With transition-state theory on r2SCAN+rVV10, we obtain for the reaction Et2S → C2H5S* + C2H5* (Et2S = diethyl sulfide) on bare Ru(0001) (1.01 nm² cell, gas at 10 Pa) (remark: this method missed its lab check on sticking probabilities; a lower path may exist; with estimated vibrations) a log₁₀ of the net reaction rate per surface site (s⁻¹) at 150 °C, side reactions ignored of 3.7, a log₁₀ of the net reaction rate per surface site (s⁻¹) at 250 °C, side reactions ignored of 4.4, a log₁₀ of the net reaction rate per surface site (s⁻¹) at 350 °C, side reactions ignored of 4.3 and a log₁₀ of the net reaction rate per surface site (s⁻¹) at 450 °C, side reactions ignored of 4.2. Calculations on the reaction O-H* + Ru(EtCp)(dmpd) → O-Ru(EtCp)* + Hdmpd (Ru(EtCp)(dmpd) = (2,4-dimethylpentadienyl)(ethylcyclopentadienyl)ruthenium) on amorphous SiO₂ with 4.1 OH/nm² (1.45 nm² cell, gas at 10 Pa) with transition-state theory on HSE06-D3(BJ)//r2SCAN+rVV10 (remark: r2SCAN+rVV10 missed its lab check on sticking probabilities; an approximate top, which may be no true saddle; one patch of a glass that a learned potential made; the product can fall back, so it assumes a further step that takes 1 s; the slab has a lower form) yield a log₁₀ of the net reaction rate per surface site (s⁻¹) at 150 °C, side reactions ignored of -4.4, a log₁₀ of the net reaction rate per surface site (s⁻¹) at 250 °C, side reactions ignored of -2.2, a log₁₀ of the net reaction rate per surface site (s⁻¹) at 350 °C, side reactions ignored of -1.0 and a log₁₀ of the net reaction rate per surface site (s⁻¹) at 450 °C, side reactions ignored of -0.2. Calculations on the reaction O-H* + HfCp(NMe2)3 → O-Hf(C5H5)(NMe2)2* + HNMe2 (HfCp(NMe2)3 = (cyclopentadienyl)tris(dimethylamido)hafnium) at a full inhibitor layer of bis(dimethylamino)dimethylsilane (bound by SiMe2(NMe2)2 + H* → SiC4H12N* + C2H7N; 1.7 per nm²), less one molecule per cell, on amorphous HfO2 with 6.7 OH per nm² (1.19 nm² cell, gas at 10 Pa) with transition-state theory on HSE06-D3(BJ)//r2SCAN+rVV10 (remark: not checked against measurements; from a constrained structure, not a true saddle; one patch of a glass that a learned potential made; with estimated vibrations) yield a log₁₀ of the net reaction rate per surface site (s⁻¹) at 150 °C, side reactions ignored of 1.4, a log₁₀ of the net reaction rate per surface site (s⁻¹) at 250 °C, side reactions ignored of 2.5 and a log₁₀ of the net reaction rate per surface site (s⁻¹) at 350 °C, side reactions ignored of 1.3. Calculations on the reaction N-H* + MoO2Cl2 → N-MoO2Cl* + HCl at a full inhibitor layer of CF3C2H4SH (bound by CF3C2H4SH + NH2* → C3H4SF3* + NH3; 3.4 per nm²) on amorphous Si₃N₄ film surface with NH₂ and NH site densities of 4.3 and 4.3 nm⁻², respectively (1.16 nm² cell, gas at 10 Pa) with transition-state theory on r2SCAN+rVV10 (remark: not checked against measurements; an unconfirmed saddle; its edge-sharing tetrahedra may be unusually reactive; one patch of a glass that a learned potential made; the separated products may be too high; the slab has a lower form; with estimated vibrations) yield a log₁₀ of the net reaction rate per surface site (s⁻¹) at 250 °C, side reactions ignored of -9.6, a log₁₀ of the net reaction rate per surface site (s⁻¹) at 400 °C, side reactions ignored of -7.6 and a log₁₀ of the net reaction rate per surface site (s⁻¹) at 550 °C, side reactions ignored of -6.2. Calculations on the reaction Ru(tmm)(CO)3 → Ru(tmm)(CO)2* + CO* (Ru(tmm)(CO)3 = tricarbonyl(trimethylenemethane)ruthenium) at a full inhibitor layer of N,N-dimethylaniline (bound by PhNMe2 → C8H10N* + ½ H2; 2.2 per nm²) on bare TiN(100) (1.78 nm² cell, gas at 10 Pa) with transition-state theory on r2SCAN+rVV10 (remark: not checked against measurements; a by-product's leaving isn't counted; its electronic state is in doubt; the product can fall back, so it assumes a further step that takes 1 s; with estimated vibrations) yield a log₁₀ of the net reaction rate per surface site (s⁻¹) at 150 °C, side reactions ignored of -22.5, a log₁₀ of the net reaction rate per surface site (s⁻¹) at 250 °C, side reactions ignored of -20.8 and a log₁₀ of the net reaction rate per surface site (s⁻¹) at 350 °C, side reactions ignored of -19.6. With transition-state theory on optB88-vdW//r2SCAN+rVV10, we obtain for the reaction [C6H17N2Si]* + HfCl4 → Cl* + [C6H17N2Si]HfCl3* at a full inhibitor layer of bis(dimethylamino)dimethylsilane (bound by SiMe2(NMe2)2 → SiC6H17N2* + ½ H2; 2.0 per nm²) on clean (110) surface of molybdenum (1.54 nm² cell, gas at 10 Pa) (remark: not checked against measurements; an unconfirmed saddle; the product can fall back, so it assumes a further step that takes 1 s; with estimated vibrations) a log₁₀ of the net reaction rate per surface site (s⁻¹) at 150 °C, side reactions ignored of -4.1, a log₁₀ of the net reaction rate per surface site (s⁻¹) at 250 °C, side reactions ignored of -4.8 and a log₁₀ of the net reaction rate per surface site (s⁻¹) at 350 °C, side reactions ignored of -6.2. Calculations on the reaction Hacac → acac* + H* (by O-H scission; Hacac = acetylacetone (enol)) on clean (111) surface of copper (0.88 nm² cell, gas at 10 Pa) with transition-state theory on r2SCAN+rVV10 (remark: this method missed its lab check on sticking probabilities; assumes that the H is carried off) yield a log₁₀ of the net reaction rate per surface site (s⁻¹) at 150 °C, side reactions ignored of -0.5, a log₁₀ of the net reaction rate per surface site (s⁻¹) at 250 °C, side reactions ignored of -0.4, a log₁₀ of the net reaction rate per surface site (s⁻¹) at 350 °C, side reactions ignored of -0.2 and a log₁₀ of the net reaction rate per surface site (s⁻¹) at 450 °C, side reactions ignored of -0.1. With transition-state theory on ωB97M-V//r2SCAN+rVV10, we obtain for the reaction Hf(NMe2)4 → Hf(NMe2)3* + NMe2* (Hf(NMe2)4 = tetrakis(dimethylamido)hafnium) at a full inhibitor layer of (dimethylamino)trimethylsilane (bound by SiMe3(NMe2) → SiC4H12N* + CH3*; 0.9 per nm²) on bare amorphous Al2O3 (1.11 nm² cell, gas at 10 Pa) (remark: not checked against measurements; an unconfirmed saddle; one patch of a glass that a learned potential made; the product can fall back, so it assumes a further step that takes 1 s; with estimated vibrations) a log₁₀ of the net reaction rate per surface site (s⁻¹) at 150 °C, side reactions ignored of -8.5, a log₁₀ of the net reaction rate per surface site (s⁻¹) at 250 °C, side reactions ignored of -10.6 and a log₁₀ of the net reaction rate per surface site (s⁻¹) at 350 °C, side reactions ignored of -12.0.